Computed values

PBEsol ΔSCF on HSE06+D3(BJ) geometries gives an S atom (bonded to 3 Mo at 2.35 to 2.37 Å; 3.1 Å from the defect's centre; 1.5 Å into the monolayer MoS2 from the other interface) at an S vacancy (charge -1; spin moment 1 μB; 1.5 Å into the monolayer MoS2 from the interface) in a stack of non-crystalline HfO2 on top of a single MoS2 monolayer (remark: atoms' shifts narrowly missed their lab check; one small model of the interface; the mean of any spin-split line) a core-level S 2p binding-energy shift (relative to the same atom without the defect) of -0.46 eV. PBEsol ΔSCF on r2SCAN geometries predicts that the S_C–H_i center in 4H-SiC (4H polytype, charge +1, on the C site with 4 Si at 1.89 Å, atom: S with 4 Si at 2.17 to 2.34 Å, part of the defect) (remark: such values missed their lab check, which had only other elements) has a core-level S 2p binding-energy shift (relative to S on C's site at charge +2) of -0.78 eV. r2SCAN ΔSCF predicts that the S_O–Y_Hf center in monoclinic HfO2 (#14) (charge +3, on the O site with 3 Hf at 2.04 to 2.14 Å, atom: S with 3 O at 1.64 to 2.02 Å, 3 Hf at 2.52 to 3.03 Å and 1 Y at 3.09 Å, part of the defect) (remark: such values missed their lab check, which had only other elements) has a core-level S 2p binding-energy shift (relative to S on O's site at charge 0) of 5.71 eV, an initial-state part of the S 2p shift (relative to S on O's site at charge 0) of 5.52 eV and a final-state (screening) part of the S 2p shift (relative to S on O's site at charge 0) of 0.19 eV. r2SCAN ΔSCF predicts that Re on Mo's site next to a vacancy of Mo in 2H-MoS2 (P63/mmc) (2H polytype, at the measured lattice, charge -1, atom: S with 1 S at 2.04 Å, 1 Re at 2.39 Å and 1 Mo at 2.41 Å, 1.7 Å from the defect) (remark: such values missed their lab check, which had only other elements) has a core-level S 2p binding-energy shift (relative to the perfect crystal) of 1.07 eV, an initial-state part of the S 2p shift (relative to the perfect crystal) of 1.06 eV and a final-state (screening) part of the S 2p shift (relative to the perfect crystal) of 0.01 eV. PBEsol ΔSCF on r2SCAN geometries predicts that the Na_Zn–H_i center in zinc-blende ZnS (#216) (charge 0, atom: S with 1 H at 1.35 Å and 3 Zn at 2.40 Å, 1.4 Å from the defect) (remark: such values missed their lab check, which had only other elements) has a core-level S 2p binding-energy shift (relative to the perfect crystal) of 1.10 eV.